PBEsol predicts that ScIn3AlN5 (space group Imm2, orthorhombic) (+3% equibiaxial strain in (001)) has an energy relative to the unstrained cell of 9.402 meV/atom and a mean in-plane stress, positive in tension of 3.424 GPa.